the gas-phase ligand exchange HfHI3 + SiH4 → HfH2I2 + SiH3I | ωB97M-V//ωB97X-D3(BJ) (remark: not checked against measurements; the saddle lies below the separated products) | Δ‡H at 298 K (singlet PES, referenced to separated reactants) 88.3 kJ mol⁻¹